DFT results

diamond cubic Si, complex formed by a nitrogen substitutional and a carbon substitutional (N_Si–C_Si), charge 0, spin 1/2, about C3v symmetry, nucleus: Si with 4 Si at 2.35 to 2.40 Å, 3.74 Å from the atom with the most spin, mean of 6 alike by HSE06 (remark: sensitive to the k-mesh; the isotropic part lacks core polarization) → Fermi-contact hyperfine coupling a for silicon-29 -8.89 MHz, anisotropic HF interaction constant b for ²⁹Si (defined by A∥ = a + 2b) -1.65 MHz